DFT results

bare Cu(111) vs. a-SiO2 (4.1 OH/nm²), initial uptake of HfCl4 after the inhibitor hexafluoroacetylacetone (enol) (100 Pa; a layer with a one-molecule gap in each cell wherever it stays), precursor gas at 10 Pa by transition-state theory on r²SCAN+rVV10 (no better than guessing on published processes) (remark: this method missed its lab check on sticking probabilities; first steps on ideal surfaces, not a film's selectivity; one patch of a glass that a learned potential made; the limits are for a further step that takes 1 s or no time; the slab has a lower form; this approach missed its lab check on selectivity; uptake on Cu(111) is rough) => lower limit of the common logarithm of the Cu(111)-to-SiO2 uptake-rate ratio at 150 °C -3.5, lower limit of the common logarithm of the Cu(111)-to-SiO2 uptake-rate ratio at 250 °C -5.9, lower limit of the common logarithm of the Cu(111)-to-SiO2 uptake-rate ratio at 350 °C -7.5, log10(uptake rate on Cu(111) / uptake rate on SiO2) at 150 °C, upper limit 0.0, log10(uptake rate on Cu(111) / uptake rate on SiO2) at 250 °C, upper limit 0.0, log10(uptake rate on Cu(111) / uptake rate on SiO2) at 350 °C, upper limit 0.0